MACE-MPA-0 (machine-learned potential) gives Au2YLaO4 (space group P-3m1) (1/1 SL) a volume of 18 Å³ per atom.